At the SevenNet-0 (machine-learned potential) level, Mn2Fe2Ni (space group I4mm) (-0.5% uniaxial strain along [001]) shows a cell volume per atom of 10.9 Å³ per atom.
At the HSE06 level, MgCd4Se5 (space group #160) ((0001)-plane biaxial strain: -2.4%) shows a cell volume per atom of 27.7 Å³ per atom.